* initially unpassivated gold (111) surface with fluorine adsorbed to an areal density of 3.4 atoms/nm², reaction HF(g) → F(surface) + 1/2 H2(g), 0.87 nm² cell: RPBE//r2SCAN+rVV10 (remark: r2SCAN+rVV10 missed its lab check) mean reaction energy between zero coverage and this coverage 1.39 eV
* interstitial H in the near-interface region of the Al₂SiO₅/GaN(0001) system, 2.5 Å into the amorphous Al2SiO5 from interface 1, the Ga face, (0001), of GaN against Al2SiO5, bonded to 1 O at charge +1, bonded to 1 Al + 1 Si at charge -1: HISS (remark: one site in one model; includes a wider rearrangement of the stack; the same calculation in HSE06 missed its lab check) Fermi level position above the GaN VBM where the stable charge state changes between +1 and -1 3.72 eV
* a-GaZnO (Ga:Zn = 2:1), Ga atom (bonded to 4 O; 3.73 Å from the defect) at an O vacancy with one H 3.6 Å away (charge -1; as H on metal; the missing O was bonded to 2 Ga and 1 Zn; the metals nearest to the vacant site are Ga at 1.5 Å, Ga at 1.6 Å, Zn at 2.1 Å, Ga at 3.2 Å and Ga at 3.2 Å): r2SCAN meta-GGA (remark: not checked against measurements; a learned potential made the glass; metals trap two of the electrons; includes a lasting rearrangement of the glass; without the cell's charged background, about 0.2 eV higher per unit of positive charge; with the core hole its sign may differ) initial-state chemical shift of the Ga 1s binding energy from its mean in the defect-free film 0.05 eV, Ga 1s binding energy shift without final-state effects, relative to the same atom in the absence of the defect -0.21 eV
* GaAs (110) surface, otherwise clean, reaction CH3* + H* → CH4(g) (recombinative desorption) at two bonded surface atoms (Ga-CH3 and Sb-H), 1.35 nm² cell: rev-vdW-DF2//r2SCAN+rVV10 (remark: not checked against measurements) reaction energy ΔE_r to the isolated products -0.58 eV, reaction energy with products still adsorbed -0.72 eV, E_des of the gaseous product 0.14 eV